Calculated properties

We ran r2SCAN+rVV10 with HSE06 band edges on a vertical SnSe2/TeO2 heterostructure of monolayers and found that its electron barrier from the lower sheet into the upper is -2.08 eV. We ran r2SCAN+rVV10 on the Fm-3m Pd (111)/I-42d CuAlTe2 (110) interface (remark: this method failed a lab check: work of separation) and found that its work of separation is 2.12 J/m². When Hf(0001) on LiF(110) (rock salt structure) is calculated with r2SCAN+rVV10 with HSE06 band edges, the electron barrier is 4.49 eV. We ran r2SCAN with hybrid band edges on amorphous BTaO4 on GaN (remark: a learned potential made the glass) and found that its hole barrier is 1.66 eV. When the Pbcm PbO (100)/C2/c SnNb2O6 (100) interface is calculated with r2SCAN+rVV10, the work of separation is 0.288 J/m², the shortest distance across is 3.58 Å and the interface dipole is -0.218 eV. We ran DFT-r2SCAN on a film of AuNi on a-SiO2 (remark: a learned potential made the glass) and found that its effective work function is 4.65 eV, its work function of the parted electrode is 4.99 eV and its unrelaxed work of separation is 0.180 J/m². We ran r2SCAN with HSE06 band edges on LuSi on SiGe(001) and found that its electron barrier is 0.439 eV and its hole barrier is 0.595 eV. We ran DFT-HSE06 on ClF2In3 (space group R3) and found that its computed band gap is 2.13 eV. When Fm-3m PbTe(100) on R-3 Y6WO12(11-20) is calculated with r2SCAN+rVV10 with HSE06 band edges, the valence offset (film less substrate) is 2.30 eV and the conduction offset (film less substrate) is -1.73 eV. We ran r2SCAN+rVV10 on the P-62m Pt2Ge (10-10)/Pnma TiSi (001) interface and found that its work of separation is 3.98 J/m², its shortest distance across is 2.26 Å and its contact potential is 1.14 eV. When the In0.375Al0.625P0.9375Sb0.0625–Ge heterointerface (substrate: GaAs(110)) is calculated with HSE06 + spin-orbit coupling (remark: this method failed a lab check: barrier for electrons), the electron barrier from the first layer into the second is -0.0781 eV. When the Pnma GeSe (001)/R-3m GeSb2Te4 (0001) interface is calculated with r2SCAN+rVV10, the work of separation is 0.258 J/m², the shortest distance across is 3.22 Å and the interface dipole is 0.121 eV. We ran r2SCAN+rVV10 on the C2/m Nb6C5 (021)/Fm-3m RbF (100) interface (remark: this method failed a lab check: work of separation) and found that its work of separation is 0.893 J/m². We ran HSE06 + spin-orbit coupling on Al0.1875Ga0.8125N/In0.125Al0.8125Ga0.0625N on Al0.1875Ga0.8125N(0001) and found that its electron barrier from the first layer into the second is 0.345 eV, its computed first layer's gap is 3.60 eV and its computed second layer's gap is 4.26 eV. When Rh (001) on top of zircon-structured ZrSiO4 (101) is calculated with r2SCAN+rVV10 (remark: this method failed a lab check: a work of adhesion's change between two substrates), the work of separation is 1.83 J/m², the work of adhesion (at most twice the metal's surface energy) is 1.83 J/m² and the contact angle is 114 degrees. We ran r2SCAN+rVV10 on P63/mmc Ti3AlC2(0001) on Fm-3m MgO(100) (remark: this method failed a lab check: work of separation) and found that its work of separation is 0.875 J/m². We ran r2SCAN+rVV10 on the P42/mnm MgF2 (100)/P42/mnm GeO2 (100) interface, fit 3 and found that its work of separation is 0.180 J/m², its shortest distance across is 2.70 Å and its interface dipole is -0.0291 eV. We ran r2SCAN+rVV10 with HSE06 band edges on P2/c ScTaO4 (010) with a Fm-3m YN (100) overlayer and found that its valence offset (film less substrate) is 2.82 eV and its conduction offset (film less substrate) is -1.91 eV. When a vertical MoSeTe/PdSe2 heterostructure of monolayers is calculated with r2SCAN+rVV10 with HSE06 band edges (remark: this method failed a lab check: barrier for holes), the hole barrier from the lower sheet into the upper is -0.862 eV. We ran DFT-r2SCAN on ordered In0.75Ga0.25N (space group Pmn21) and found that its shear modulus is 67 GPa and its Young's modulus is 176 GPa. When C2/m Ga2O3 (100) with a Fm-3m SrS (100) overlayer is calculated with r2SCAN+rVV10 with HSE06 band edges, the valence offset (film less substrate) is 2.27 eV and the conduction offset (film less substrate) is 1.51 eV. We ran r2SCAN+rVV10 on La(001) on YF3(010) (β-YF3 structure) (remark: this method failed a lab check: a work of adhesion's change between two substrates) and found that its work of separation is 0.680 J/m², its work of adhesion (at most twice the metal's surface energy) is 0.676 J/m² and its contact angle is 101 degrees. We ran r2SCAN+rVV10 on the P63/mmc La (0001)/R3m InGaZnO4 (11-20) interface (remark: this method failed a lab check: work of separation) and found that its work of separation is 3.14 J/m². When W (110) on top of zircon-structured ZrSiO4 (100) is calculated with r2SCAN+rVV10 (remark: this method failed a lab check: a work of adhesion's change between two substrates), the work of separation is 1.22 J/m², the work of adhesion (at most twice the metal's surface energy) is 1.22 J/m² and the contact angle is 133 degrees.